{"formula": "SmCuP2 (samarium copper phosphide)", "sg": "I4/mmm", "case": "(001) slab, top layer a half layer of P, then Sm", "xc": "r2SCAN", "work function φ [eV]": 5.3}
{"formula": "Li4O5Se", "sg": "C2/c", "case": "missing Li atom, site 8f at 0.11 0.17 0.44", "xc": "r2SCAN with HSE06 band edges", "remark": "further charges may be stable", "E_ZPL (electron capture, initial charge 0) [eV]": 2.96, "reorganization energy for electron capture by the q = 0 defect [eV]": 1.46, "mean phonon energy of the q → q − 1 electron-capture transition with q = 0 [meV]": 69, "lower limit on the Huang–Rhys factor for electron capture by a center of charge 0": 21.2, "classical barrier for nonradiative electron capture in the 0 charge state [eV]": 0.39, "emission peak energy for radiative electron capture in charge state 0 [eV]": 1.51}
{"formula": "Sr2Cu2O5", "sg": "Pbam", "case": "dilute Si solute", "xc": "r2SCAN", "remark": "it replaces Cu", "heat of solution ΔH_sol at the solubility limit [eV]": 1.18, "ΔV on adding the solute [Å³ per solute atom]": 8.6}
{"formula": "CeHf3O8 (cerium hafnium oxide)", "sg": "P-1", "case": "O interstitial, in the growth that favours it most", "xc": "r2SCAN with HSE06 band edges", "formation energy ΔEf with the Fermi level at the center of the bandgap [eV]": 2.27}